First-principles data

PET-OMAD-S (machine-learned potential) run on spinel magnesium gallate, neutral Ga-on-Mg antisite (Ga_{Mg}), 28-atom simulation cell, with respect to the elemental phases finished: E_form = 3.01 eV
PET-OMat-S (machine-learned potential) run on GeSb2Te4 (GST124) (R-3m), neutral Te-on-Ge antisite (Te_{Ge}), 28-atom simulation cell, with respect to the elemental phases finished: E_form = 0.36 eV
PET-OMat-S (machine-learned potential) run on ordered In0.5Al0.5N (P3m1), neutral Cu interstitial (Cu_{i}), 36-atom simulation cell, with respect to the elemental phases finished: E_form = 3.43 eV
DFT-PBE run on ScYN2 (C2/m), neutral N vacancy defect (Vac_{N}) (next to 2 Sc and 4 Y), 32-atom simulation cell, with respect to the elemental phases finished: E_form = 3.12 eV
PET-MAD-S 1.6 (machine-learned potential) run on GeBi3SbTe7 (P3m1), neutral Sb-on-Bi antisite (Sb_{Bi}) (site 3 of 3), 36-atom simulation cell, with respect to the elemental phases (remark: doubtful: it includes the strain energy of another functional's geometry) finished: E_form = 0.29 eV
DFT-PBEsol run on Si5C3 (P-43m), neutral C self-interstitial (C_{i}), 32-site supercell, μ_C at the C-rich limit finished: E_form = 2.06 eV
PET-OMat-S (machine-learned potential) run on MoW2NbSe8 (Pmm2), neutral Nb self-interstitial (Nb_{i}), 24-atom simulation cell, with respect to the elemental phases (remark: doubtful: it includes the strain energy of another functional's geometry) finished: E_form = 1.10 eV
MACE-MPA-0 (machine-learned potential) run on ordered Hf0.5Ti0.5Si2 (P-1), neutral Si vacancy defect (Vac_{Si}) (next to 2 Hf, 2 Si and 4 Ti), 36-atom simulation cell, with respect to the elemental phases finished: E_form = 0.95 eV
PET-OMat-S (machine-learned potential) run on MnB2 (manganese diboride) (P6/mmm), neutral N interstitial (N_{i}), 24-site supercell, μ_B at the B-rich limit finished: E_form = 4.44 eV
DFT-PBEsol run on AgAlTe2 (silver aluminium telluride) (R-3m), neutral Li interstitial (Li_{i}), 28-atom simulation cell, with respect to the elemental phases finished: E_form = -0.92 eV
MACE-MPA-0 (machine-learned potential) run on Al5P3Sb2 (I-4m2), neutral Al vacancy (site 1 of 3), 30-atom cell, from the pure elements finished: E_form = 2.11 eV
DFT-PBEsol run on A-type yttria (P-3m1), neutral O self-interstitial (O_{i}), 30-site supercell, μ_O at the O-rich limit finished: E_form = 0.42 eV
MACE-MPA-0 (machine-learned potential) run on TiTaO4 (Cmmm), neutral Ti-on-Ta antisite, 24-atom cell, from the pure elements finished: E_form = -1.48 eV
DFT-r2SCAN run on GaAlP2 (P-4m2), neutral Ga vacancy, 32-atom cell, from the pure elements (remark: doubtful: it includes the strain energy of another functional's geometry) finished: E_form = 4.98 eV
r2SCAN+D3(BJ) run on Ca3AsCl3 (Pm-3m), neutral Cl vacancy defect (Vac_{Cl}), 28-atom simulation cell, with respect to the elemental phases (remark: doubtful: it includes the strain energy of another functional's geometry) finished: E_form = 5.10 eV
DFT-PBEsol run on ZnGeN2 (zinc germanium nitride) (P3m1), neutral N self-interstitial (N_{i}), 36-atom simulation cell, with respect to the elemental phases finished: E_form = 3.18 eV
SevenNet-l3i5 (machine-learned potential) run on ordered Sn2.25Si0.75O4 (C222), neutral O vacancy defect (Vac_{O}) (site 5 of 6), 28-atom simulation cell, with respect to the elemental phases finished: E_form = 3.41 eV
PET-MAD-S 1.6 (machine-learned potential) run on ordered TiSi0.75Ge0.25 (Fmmm), neutral Si vacancy defect (Vac_{Si}) (next to 2 Ge, 2 Si and 8 Ti), 32-atom simulation cell, with respect to the elemental phases finished: E_form = 1.48 eV
revTPSS run on HfSTe (P3m1), neutral Hf vacancy defect (Vac_{Hf}), 27-atom simulation cell, with respect to the elemental phases (remark: doubtful: it includes the strain energy of another functional's geometry) finished: E_form = 4.51 eV
r2SCAN+rVV10 run on ordered W0.375Mo0.625N (Pm), neutral O interstitial (O_{i}), 32-atom simulation cell, with respect to the elemental phases (remark: doubtful: it includes the strain energy of another functional's geometry) finished: E_form = 2.56 eV
SevenNet-0 (machine-learned potential) run on K2PtCl6-type WRb2Cl6, neutral Cl vacancy defect (Vac_{Cl}), 36-atom simulation cell, with respect to the elemental phases finished: E_form = 2.26 eV
DFT-PBEsol run on epsilon-dititanium nitride, neutral Ti vacancy defect (Vac_{Ti}), 24-site supercell, μ_N at the N-rich limit (remark: doubtful: it includes the strain energy of another functional's geometry) finished: E_form = 1.90 eV
DFT-PBE run on SnGeSb2Te5 (Cm), neutral Sb vacancy defect (Vac_{Sb}) (site 1 of 2), 36-atom simulation cell, with respect to the elemental phases finished: E_form = 1.02 eV
PET-MAD-S 1.6 (machine-learned potential) run on GeSb2Se4 (R3m), neutral Ge-on-Se antisite (Ge_{Se}) (next to 3 Sb), 28-atom simulation cell, with respect to the elemental phases (remark: doubtful: it includes the strain energy of another functional's geometry) finished: E_form = 1.14 eV
DFT-r2SCAN run on W4S3O5, neutral S vacancy defect (Vac_{S}) (site 1 of 2) in a sheet, 36-atom simulation cell, with respect to the elemental phases finished: E_form = 2.64 eV
DFT-PBE run on ordered Ge0.25Si0.75O2 (Cmmm), neutral O self-interstitial (O_{i}), 24-atom simulation cell, with respect to the elemental phases finished: E_form = 4.47 eV
DFT-r2SCAN run on fluorite-type PtAl2 (Fm-3m), neutral Pt vacancy, 24-atom cell, Pt-rich finished: E_form = 4.10 eV
DFT (LDA) run on Al6GaPAs6 (Imm2), neutral Ga self-interstitial (Ga_{i}), 28-atom simulation cell, with respect to the elemental phases (remark: doubtful: it includes the strain energy of another functional's geometry) finished: E_form = 2.24 eV
DFT-PBE run on Mg6Zn2BN (P4/mmm), neutral Zn vacancy, 40-atom cell, from the pure elements finished: E_form = 0.34 eV
DFT-PBEsol run on SnGeO4 (Pmn21), neutral O vacancy (next to 2 Ge and 1 Sn), 24-atom cell, from the pure elements finished: E_form = 4.30 eV
SevenNet-0 (machine-learned potential) run on MoNbN2 (Pmm2), neutral Nb-on-Mo antisite (Nb_{Mo}), 32-atom simulation cell, with respect to the elemental phases finished: E_form = -1.27 eV
PET-OMat-S (machine-learned potential) run on ordered In2S2.5Se0.5 (C2), neutral S-on-Se antisite (S_{Se}), 40-atom simulation cell, with respect to the elemental phases finished: E_form = -0.13 eV